First-principles data

Formula, Space group, Functional, Result, lab value
MoWO₆, Pc, DFT (r2SCAN), ρ_calc 5.91 g/cm3; formation energy with respect to competing phases 4 meV/atom; cohesive energy (E_coh) 6.02 eV/atom, -
LiNiO₂ (lithium nickel oxide), C2/m, r²SCAN+U, ρ_calc 4.84 g/cm3; formation energy with respect to competing phases 6 meV/atom, LiNiO2 (R-3m): density 4.8 g/cm³
CaGeSe₂, P2₁/m, DFT (r2SCAN), ρ_calc 3.79 g/cm3; formation energy with respect to competing phases 51 meV/atom; cohesive energy (E_coh) 3.98 eV/atom, -
Ir₃Te₄, C2/m, r²SCAN+rVV10, ρ_calc 11.65 g/cm3; formation energy with respect to competing phases 169 meV/atom; cohesive energy (E_coh) 4.81 eV/atom; density of states at the Fermi energy 0.45 per eV per atom, -